First-principles data

PBE0@PBE gives alpha-MoO3 (Pnma, no. 62) a calculated bandgap energy of 4.03 eV. Measurements on it find a band gap of 3.05 eV (orthorhombic layer structure, Pbnm, 298 K).
PBE+D3(BJ) gives a two-dimensional structure of 1T-SnSe2 (P-3m1, no. 164) (5-layer) an electron affinity of 5.31 eV. As measured, SnSe2 (P-3m1) has an electron affinity of 5.18 eV (n-type).
PBE+D3(BJ) gives In4TeSeS2 (P3m1) a calculated energy of the lowest unoccupied state relative to the highest occupied state of 0.175 eV.
PBEsol gives the (110) surface plane of cubic GdS (Fm-3m, no. 225) (3.9-Å-thick slab) (remark: not the ground state) an electron work function of 2.89 eV.
PET-OMat-S (machine-learned potential) predicts that the (010) surface plane of marcasite-type NiSb2 (9.4-Å-thick slab) has a surface energy σ of 0.71 J/m².
BLYP predicts that a neutral missing Ti atom (v_{Ti}) (site 2 of 2) in orthorhombic NbTi3O8 (Cmmm, no. 65) (24-atom supercell, elemental reference states) (remark: doubtful: it includes the strain energy of another functional's geometry) has a ΔE_f of 9.23 eV.
PBEsol predicts that the (10-10) surface plane of hexagonal MnBi (P6_3/mmc, no. 194) (14.6-Å-thick slab) has a DOS within ~0.2 eV of E_F of 0.549 states/eV per atom and a largest local spin magnetic moment μ_spin of 3.410 Bohr magnetons.
PBE predicts that the (001) surface of diamond cubic Si (Fd-3m) (8.2 Å film, hydrogen-capped) has an ionisation energy of 5.15 eV.
PBEsol predicts that a neutral Si vacancy (next to 4 Si) in SnSi3 (R-3m) (32-atom cell) has a DOS within ~0.4 eV of E_F of 0.181 states/eV per atom.
PBE gives monoclinic ordered Mg0.6Zn0.4O (C2/m, no. 12) a conduction-band effective mass of 0.30 m_e.
PBE0@PBE gives the (11-20) surface plane of CuPt-ordered In0.5Ga0.5P (8.1-Å-thick slab) an electron affinity of 3.33 eV.
PBEsol predicts that a neutral missing O atom (Va_{O}) (next to 2 Hf and 1 V) in monoclinic Hf2TiVO8 (P2/m, no. 10) (24-atom supercell, elemental reference states) has a ΔE_f of 5.56 eV.